formula  space group  system  functional  remark  result
Ce-doped m-Hf0.5Zr0.5O2 (P21/c), 6.25 cat% Ce  -  εxx = εyy = -1% referred to the polar phase's (001) plane, this phase's own lowest-energy orientation, one SQS realization, Hf15Zr15Ce2O64  r2SCAN+rVV10  -  average Bader charge per Ce atom 2.41 e; average Bader charge per Hf atom 2.72 e; average Bader charge per Zr atom 2.68 e; average Bader charge per O atom -1.34 e
BN_ads → B_ads + N_ads on NiSi(111), Ni/Si-terminated  -  -  r2SCAN+rVV10//rev-vdW-DF2  not checked against measurements  reaction energy relative to isolated adsorbed species, without coadsorbate interactions 0.39 eV
perovskite-structured BaTiO3  -  (001) film at +3% biaxial strain, space group Amm2  DD-PBE0 on r2SCAN+rVV10 geometries  not checked against measurements  theoretical electronic band gap 4.07 eV
the gas-phase dissociative electron attachment e⁻ + SiFClI2 → SiClI2 + F⁻  -  -  B2GP-PLYP-D3(BJ)//ωB97X-D3(BJ)  not checked against measurements  thermochemical threshold at 0 K 2.85 eV
e + Hf(SH)3 → SH + Hf(SH)2+ + 2e (dissociative ionization, gas phase)  -  -  ωB97M-V//ωB97X-D3(BJ)  not checked against measurements  thermochemical threshold at 0 K 11.02 eV
ordered Hf0.5Zr0.5O2  Pc  (H_i–Mg_Hf) defect complex, polar orthorhombic phase, Hf and Zr in alternate (001) planes, charge -1, C1 symmetry, local vibrational mode: the 2nd highest of 2, a bend or wag of H across its bond to O  r2SCAN meta-GGA  -  harmonic frequency 896 1/cm
Pca2_1 ZrO2 (011) slab in vacuum (3 cation layers)  -  polar axis along c, clean surfaces, labeled by the as-cut polarization  r2SCAN+rVV10  not checked against measurements; the film left that phase as it relaxed, and what it became depends on the search  interlayer spacing between cation layers 1 and 2 (numbered from the positively polarized surface) 1.771 Å; interlayer spacing between cation layers 2 and 3 (numbered from the positively polarized surface) 1.583 Å
C2H4 on clean C54-TiSi2(001)  -  molecularly adsorbed at 0.64 per nm²  rev-vdW-DF2  not checked against measurements; the thin slab distorts; the surface is metastable, as it has a lower form  binding energy to the surface (negative if bound) -1.48 eV
SiO2 on (110) silicon  -  Si atom (bonded to 1 H at 1.59 Å and 3 Si at 2.34 to 2.35 Å; bonded to the added H; 6.2 Å into the Si from the interface) at interstitial H (charge +1; 7.6 Å into the Si from the interface) in a stack  HSE06 ΔSCF  atoms' shifts narrowly missed their lab check; one small model of the interface; the frozen core made Si's shifts 12% too large in test molecules  Si 2p core-level shift (CLS) referenced to the same atom in the defect-free cell 1.13 eV
otherwise H-terminated Si(001)-(2×1)  -  reaction BH2* + H* → BH* + H2(g) (elimination from an adsorbed fragment; the group's H leaves with the other site's H) at neighbouring atoms of two dimers in one row (Ge-BH2 and Ge-H), surface cell area 2.36 nm²  HSE06-D3(BJ)//r2SCAN+rVV10 with a ωB97M-V cluster correction  not checked against measurements; a lower path may exist; other bonds change too; the surface rearranged as it relaxed  activation energy 3.22 eV
the gas-phase dissociation SiF3Cl → SiF2Cl + F  -  -  r2SCAN-D4//ωB97X-D3(BJ)  not checked against measurements  ΔE_diss(0 K) 6.72 eV
Li–Sc pair (neutral atoms, isolated)  -  most stable electronic state found, E = 0 for the dissociated atoms  scalar-relativistic MP2  not checked against measurements  potential energy of interaction with the atoms 2.2 Å apart 0.672 eV; potential energy of interaction with the atoms 2.4 Å apart 0.470 eV
Tc–Pt pair (neutral atoms, isolated)  -  most stable electronic state found, E = 0 for the dissociated atoms  scalar-relativistic MP2  not checked against measurements; lacks spin-orbit coupling, which matters here  potential energy of interaction with the atoms 1.2 Å apart 91.64 eV; potential energy of interaction with the atoms 1.3 Å apart 54.88 eV; potential energy of interaction with the atoms 1.4 Å apart 32.06 eV; potential energy of interaction with the atoms 1.5 Å apart 17.90 eV; potential energy of interaction with the atoms 1.8 Å apart 0.932 eV
gas-phase dissociative electron attachment e⁻ + SnMe3(OCH2CF3) → SnMe3⁻ + OCH2CF3  -  -  ωB97M-V//ωB97X-D3(BJ)  not checked against measurements  thermochemical threshold at 0 K 2.20 eV
gaseous GeMe3(NEtMe)  -  name: (ethylmethylamino)trimethylgermane  ωB97X-D3(BJ)  -  zero-point vibrational energy 6.032 eV
HfBr4 adsorbate on (2×1)-reconstructed diamond(100) terminated by one H per surface dimer atom  -  molecularly adsorbed at 0.99 per nm²  rev-vdW-DF2//r2SCAN+rVV10  not checked against measurements  binding energy to the surface (negative if bound) -0.38 eV
scission of CH2* into CH* and H* on the (100) face of the δ phase of Ni2Si terminated by Ni (axes b < a < c)  -  -  harmonic transition-state theory on RPBE//rev-vdW-DF2  -  base-10 logarithm of the forward reaction rate constant in s⁻¹ at 200 °C 4.2; base-10 logarithm of the forward reaction rate constant in s⁻¹ at 300 °C 5.7; base-10 logarithm of the forward reaction rate constant in s⁻¹ at 400 °C 6.9; log10(k_rev/s⁻¹) at 300 °C, per site at unit coverages 8.7
monoclinic HfO2  P21/c  In on Hf's site next to a vacancy of O, on the O site with 3 Hf neighbours at a mean 2.08 Å, net spin 0 μB at charge -1 and 1 μB at charge -2  HISS  this method missed its lab check  (-/2-) charge transition level above the VBM 6.22 eV; (-/2-) charge transition level below the CBM 0.35 eV
vacancy-compensated Al-doped Pca2₁ Hf0.5Zr0.5O2, Al on 18.8% of cation sites and vacancies on 4.69% of O sites  -  no applied stress, random alloy modelled by one Hf13Zr13Al6O61 SQS, single-domain, axis convention: 1 the longest axis, 3 parallel to P on the fluorite-referenced branch  GGA-PBEsol  not checked against measurements  piezoelectric coefficient e33 -1.42 C m⁻²; piezoelectric coefficient e31 -0.68 C m⁻²; piezoelectric coefficient e32 -0.88 C m⁻²; piezoelectric coefficient e15 -0.01 C m⁻²; piezoelectric coefficient e24 0.46 C m⁻²
Hf0.5Zr0.5O2 in the polar orthorhombic Pca2_1 structure doped with Sn at 6.25% of cation sites and containing uncompensated O vacancies at 1.56% of O sites  -  stress-free, one Hf15Zr15Sn2O63 SQS, homogeneous ferroelectric reversal, oxygen shifting across the cation planes via the Pbcm phase  GGA-PBEsol  the same calculation in r2SCAN+rVV10 missed its lab check; real films switch at far lower fields  ideal coercive field from the steepest point of the switching energy profile, forward 14.6 MV/cm; Ec,int from the path's maximum slope, backward direction 15.1 MV/cm
the reaction Al(CH3)Cl* → Al(CH3)* + Cl* on Cu(111)  -  -  optB88-vdW//rev-vdW-DF2  the same calculation in rev-vdW-DF2 missed its lab check; the saddle has no imaginary mode on a rigid slab  barrier height from the adsorbed reactant to the transition state 0.31 eV
amorphous indium gallium zinc oxide with an atomic ratio of In:Ga:Zn = 2:1:3  -  O atom (bonded to 3 In and 1 Ga; to 2 In and 1 Ga without the defect; 3.70 Å from the defect) at interstitial H (charge +1; as a hydroxyl; nearest metals Zn at 2.5 Å, In at 2.7 Å, In at 2.7 Å, In at 2.7 Å and Zn at 2.9 Å)  r2SCAN meta-GGA  not checked against measurements; a learned potential made the glass; includes a lasting rearrangement of the glass; without the cell's charged background, about 0.2 eV higher per unit of positive charge; with the core hole its sign may differ  ΔEB(O 1s, initial state) with respect to the pristine-film O average 0.04 eV; initial-state O 1s core-level shift (CLS) from the same atom's binding energy in the pristine structure 0.65 eV
gas-phase electron-impact dissociative ionization e + SnF3(OH) → SnF2(OH)⁺ + F + 2e  -  -  CCSD(T)//ωB97X-D3(BJ)  not checked against measurements  thermochemical threshold at 0 K 14.09 eV
gas-phase reaction Ta(NEt)(NH2)3 → Ta(NEt)(NH2)2 + NH2  -  -  a collision-limit estimate on r2SCAN-D4//PBE0-D3(BJ)  not checked against measurements  maximum possible log10 k∞ at 200 °C, k∞ in s⁻¹ -27.0; maximum possible log10 k∞ at 300 °C, k∞ in s⁻¹ -19.2; maximum possible log10 k∞ at 400 °C, k∞ in s⁻¹ -13.8